DFT results

Si dangling bond (backed by two Si and one Ge) with added H near the interface of HfO2/SiO2 on Si0.5Ge0.5(001) strained to Si, 0.6 Å into the Si0.5Ge0.5 from interface 4, the lower (001) face of Si0.5Ge0.5 against SiO2 / r²SCAN (remark: one site in one model; a lower structure may be missing; includes a wider rearrangement of the stack; the same calculation in HSE06 missed its lab check) / binding energy (positive if bound) relative to interstitial H 6.7 Å into the Si0.5Ge0.5 (Fermi level at the VBM of Si0.5Ge0.5): 2.37 eV
bare Cu(111), ordered monolayer of C6H6O (R-OH → RO* + ½ H2, R = phenyl), 5.21 molecules per nm², 2 per cell / BEEF-vdW on rev-vdW-DF2 geometries (remark: not checked against measurements) / per-molecule reaction energy ΔE$_{r}$ (from the uncoated surface and gaseous reactant, ΔE$_{r}$ < 0 favorable): 0.07 eV / work function of the bare surface: 4.99 eV
amorphous-phase InGaZnO$_{4}$, O atom (bonded to 1 In and 3 Zn; 2.56 Å from the defect) at interstitial H (charge -1; as H on metal; nearest metals Zn at 1.8 Å, Ga at 1.8 Å, In at 2.1 Å, In at 2.7 Å and Zn at 3.1 Å) / r²SCAN (remark: not checked against measurements; a learned potential made the glass; usually not the lowest form at this charge; without the cell's charged background, about 0.2 eV higher per unit of positive charge; with the core hole its sign may differ) / O 1s XPS binding energy shift (initial-state approximation) referenced to the mean of all O sites in the defect-free film: -0.68 eV / change in the atom's initial-state O 1s binding energy on introducing the defect: -0.03 eV
amorphous multicomponent oxide with In, Ga and Zn cations in a mole ratio of 2:1:2, Ga atom (bonded to 4 O at 1.83 to 1.91 Å), defect-free, quenched sample 1 / r²SCAN (remark: such values missed their lab check; a learned potential made the glass; the sign means little, as η is near 1) / ⁷¹Ga quadrupole coupling constant (C_Q): -14.6 MHz / EFG tensor asymmetry: 0.92
substitution equilibrium [Mo(H$_{2}$O)$_{6}$]³⁺ + F⁻ ⇄ [MoF(H$_{2}$O)$_{5}$]²⁺ + H$_{2}$O in aqueous medium / ωB97M-V/SMD//B3LYP-D4 with 12 explicit outer waters (remark: this method missed its lab check; the method's mean absolute error on like measurements is 1.8 log units) / log stability constant (log₁₀ K) at 25 °C: 4.7 / standard free energy of reaction (ΔG°_r, 25 °C): -26.9 kJ/mol
gaseous Ru(chd)(CO), name: carbonyl(1,3-cyclohexadiene)ruthenium / ωB97M-V//ωB97X-D3(BJ) / GS spin multiplicity: 1
amorphous Si3N4 with 4.3 NH2 and 4.3 NH per nm², reaction [CH3O3S]* + HfCp(NMe2)3 → NMe2* + [CH3O3S]Hf(C5H5)(NMe2)2 (HfCp(NMe2)3 = (cyclopentadienyl)tris(dimethylamido)hafnium) at a full inhibitor layer of methanesulfonic acid (bound by MeSO3H + NH2* → CH3SO3* + NH3; 3.4 per nm²), less one molecule per cell,, 1.16 nm² cell / optB88-vdW//r2SCAN+rVV10 (remark: not checked against measurements; its edge-sharing tetrahedra may be unusually reactive; one patch of a glass that a learned potential made; the slab has a lower form) / E(adsorbed products) − E(separated reactants): -1.16 eV / reaction energy between isolated reactants and isolated products: -0.36 eV
gas-phase dissociative ionization e⁻ + SeMe(SMe) → Se(SMe) + CH3⁺ + 2 e⁻ / r2SCAN-D4//ωB97X-D3(BJ) (remark: not checked against measurements) / E$_{th}$ (thermochemical, 0 K): 12.18 eV
amorphous In-Zn oxide (In:Zn = 5:1), O atom (bonded to 3 In at 2.00 to 2.09 Å), defect-free, quenched sample 2 / LAK on r2SCAN geometries (remark: such values missed their lab check; a learned potential made the glass) / ¹⁷O QCC (C_Q): 4.03 MHz
Si(nPr)(OMe)3 adsorbed on bare Ru(0001), coverage 0.63 per nm², intact / vdW-DF2 / length of the shortest adsorbate-to-surface O-Ru bond: 2.43 Å
unsupported 4-cation-layer ZrO$_{2}$ (110) slab cleaved from the tetragonal P42/nmc phase, indexed on a 3.6 × 3.6 × 5.2 Å cell, in-plane lattice relaxed, with areas as cut, bare, held to its symmetry / one-shot HSE06 on r2SCAN+rVV10 orbitals and geometries (remark: this method missed its lab check; keeps its phase only while its symmetry is held; the k-mesh can miss a band edge) / depth of the bulk valence band maximum below the average of the two surface vacuum levels: 8.99 eV
reaction ZrH$_{2}$F$_{2}$(g) + e⁻ → ZrHF$_{2}$⁻(g) + H(g) / ωB97M-V//ωB97X-D3(BJ) (remark: not checked against measurements) / E$_{th}$ (thermochemical, 0 K): 2.33 eV
third transition state in the aqueous cleavage of the Si-Si bond of Si(SiH3)2(OH)-SiH3 (a cluster model of silicon) by NH2O⁻, 3 further explicit waters, etchant at 1 mol/L, associative path; at this point: H transfer / B3LYP-D4/C-PCM / internuclear distance of the scissile Si–Si bond to the leaving group: 3.976 Å / abs(ν$_{imag}$): 995 1/cm
exchange reaction NbF$_{5}$(g) + Si$_{2}$H$_{6}$(g) → NbHF$_{4}$(g) + SiH$_{3}$SiH$_{2}$F(g) / ωB97X-D3(BJ) / length of the new niobium–hydrogen bond in the first reaction product: 1.73 Å / Mayer bond order of the new Nb-H bond in the first product: 0.96 / first product's Hirshfeld charge on niobium: 1.05 e / r_Si–F (new bond in product 2): 1.61 Å / Mayer bond order of the new Si-F bond in the second product: 1.06 / Hirshfeld partial charge on Si at the reaction center of the second product: 0.33 e
the aqueous equilibrium [GaCl3(H2O)] ⇌ [GaCl3(OH)]⁻ + H⁺ / r2SCAN-D4/SMD//B3LYP-D4 with no outer waters and a literature proton hydration energy (remark: the same calculation in ωB97M-V/SMD missed its lab check; the method's mean absolute error on like measurements is 4.0 log units) / −log₁₀ K$_{a}$ (T = 25 °C): -2.6
post-reactive complex for NbF$_{5}$ + Al(CH$_{3}$)$_{2}$Cl → NbClF$_{4}$ + Al(CH$_{3}$)$_{2}$F (ligand exchange, gas phase), singlet / ωB97X-D3(BJ) / d(Al–F) for the bond formed by the reaction: 1.84 Å / bond order (Mayer) of the Al–F bond formed on going from reactants to products: 0.54
SiO$_{2}$/Si(001), O atom (bonded to 2 Si at 1.60 Å with an angle of 152°; 3.9 Å from the defect's centre; 2.6 Å into the amorphous SiO2 from the interface) at an O vacancy (charge 0; 3.9 Å into the amorphous SiO2 from the interface) in a stack / r2SCAN ΔSCF on HSE06 geometries (remark: atoms' shifts narrowly missed their lab check; one small model of the interface) / O 1s chemical shift relative to the same atom in the absence of the defect: -0.10 eV
splitting of chemisorbed SiH$_{2}$F$_{2}$ into adsorbed SiH$_{2}$F and a fluorine adatom on Si-terminated C54-type TiSi$_{2}$(111) / harmonic transition-state theory on optB88-vdW//rev-vdW-DF2 (remark: the same calculation in rev-vdW-DF2 missed its lab check on barriers) / log10 of the rate constant of the forward reaction in s⁻¹ at 200 °C: 3.6 / log10 of the rate constant of the forward reaction in s⁻¹ at 300 °C: 5.1 / log10 of the rate constant of the forward reaction in s⁻¹ at 400 °C: 6.1 / log10 of the backward rate constant in site⁻¹ s⁻¹ at 300 °C and unit coverages: 6.8 / reactive sticking coefficient at 300 °C (log10): -8.1
BPSG with an atomic ratio B:P:Si = 3:2:14 (modeled as Si$_{28}$B$_{6}$P$_{4}$O$_{75}$), one NH3 molecule, at one cell's lowest site, centred 2.04 Å from the nearest atom of the undisturbed glass, closest contact N to B 1.61 Å / PBE0-D3(BJ) on r2SCAN+rVV10 geometries (remark: not checked against measurements; the glass is a bond-switching model) / gas insertion energy E$_{ins}$ (w.r.t. the free gas, negative for binding): -1.51 eV
F on O's site in amorphous In-Ga oxide (In:Ga = 1:2), at an O site originally bonded to Ga at 1.84 Å, Ga at 1.88 Å, In at 2.17 Å / r²SCAN (remark: a learned potential made the glass; not checked against measurements; one site in one model) / energy change on filling the oxygen vacancy from ½F$_{2}$ (charge 0 before and +1 after, Fermi level at the conduction band edge, negative if favourable): -4.87 eV / energy change on filling the oxygen vacancy from ½F$_{2}$ (charge +2 before and +1 after, Fermi level at the conduction band edge, negative if favourable): -3.26 eV
gaseous ReO2(NMe2), name: (dimethylamido)dioxorhenium / ωB97M-V without VV10//ωB97X-D3(BJ) / dipole moment: 6.15 D
gaseous HfCl3(OSiMe3)⁺, doublet, cation of: trichloro(trimethylsiloxo)hafnium / ωB97X-D3(BJ) / Hf Hirshfeld charge: 0.77 e / algebraically smallest Hirshfeld charge of an individual chlorine atom: -0.15 e / maximum Cl partial atomic charge (Hirshfeld): -0.13 e / Hirshfeld charge on the trimethylsiloxo ligand: 0.64 e / integrated spin density on the Hf atom (Hirshfeld partitioning): 0.00 / Hirshfeld spin population on each Cl atom: 0.00
pristine Co(0001), Cl atom (in Cl2MoO; bonded to Mo) of reacted MoOCl4 (split into Cl2MoO (on Co) and 2 × Cl (on Co)), coverage 1.19 per nm² / RPBE ΔSCF on r2SCAN+rVV10 geometries (remark: not checked against measurements; other products may be lower) / chemical shift of the chlorine 2p3/2 binding energy relative to chlorine bonded to molybdenum in MoOCl$_{4}$ vapour, corrected by adding the work function of the adsorbate-free surface: -2.66 eV
gaseous SbFCl2, name: dichlorofluoroantimony / ωB97M-V//ωB97X-D3(BJ) / Cl 3p component of the MO emptied upon vertical ionization: 50 % / Sb 5p component of the MO emptied upon vertical ionization: 20 % / Sb 5s component of the MO emptied upon vertical ionization: 20 % / F 2p component of the MO emptied upon vertical ionization: 7 % / RMS radius of the orbital vacated by vertical ionization: 2.1 Å